Q: What does r²SCAN solubility by mass action in a pair-diffusion simulation give for a sample of silicon with a 45 nm surface layer containing 5×10²⁰ arsenic atoms/cm³ above a bulk containing 6×10¹⁷ indium atoms/cm³ after being held at 1250 °C for 0.002 seconds with 5 times as many interstitials?
A: The active dopant at the surface is 24.0 10¹⁹ cm⁻³.

Task: estimate the VASP (PBE) result for 30 nm thick Ge layer doped with 1×10²⁰ cm⁻³ Ga on a substrate with 1×10¹⁶ cm⁻³ As after annealing for 3 s at 750 °C.
Answer: active dopant at the surface 9.99 10¹⁹ cm⁻³

Q: What does r²SCAN solubility by mass action in a pair-diffusion simulation give for Si:As (34 nm, 4×10²⁰ cm⁻³) on Si:B (5×10¹⁸ cm⁻³) annealed for 0.007 s at 1250 °C with 3× interstitials?
A: The active dopant at the surface is 22.1 10¹⁹ cm⁻³.

Q: What does r²SCAN solubilities by mass action, with pair-diffusion equations give for Ga-doped Ge (31 nm, 3.2×10²⁰ cm⁻³) on P-doped Ge (1×10¹⁷ cm⁻³) annealed for 0.03 s at 800 °C?
A: The active dopant at the surface is 31.9 10¹⁹ cm⁻³.

Task: estimate the r²SCAN solubilities by mass action, with pair-diffusion equations result for 60 nm As-doped Ge (4×10¹⁹ cm⁻³) on Al-doped Ge (1×10¹⁷ cm⁻³), annealed at 800 °C for 0.03 s.
Answer: active dopant at the surface 2.93 10¹⁹ cm⁻³

Task: estimate the r²SCAN solubility by mass action in a pair-diffusion simulation result for 42 nm of Si with 6×10²⁰ cm⁻³ P on 2×10¹⁷ cm⁻³ B, after 0.001 s at 1250 °C.
Answer: active dopant at the surface 33.1 10¹⁹ cm⁻³

Q: What does r²SCAN solubility by mass action in a pair-diffusion simulation give for a sample of silicon with a 42 nm surface layer containing 5×10²⁰ phosphorus atoms/cm³ above a bulk containing 1×10¹⁷ indium atoms/cm³ after being held at 1250 °C for 0.0018 seconds with 0.6 times as many interstitials?
A: The active dopant at the surface is 31.4 10¹⁹ cm⁻³.

Task: estimate the VASP (r²SCAN) with the Fermi model result for 100 nm thick Ge layer doped with 4×10²⁰ cm⁻³ Ga on a substrate with 1×10¹⁶ cm⁻³ Sb after annealing for 0.069 s at 780 °C.
Answer: active dopant at the surface 39.8 10¹⁹ cm⁻³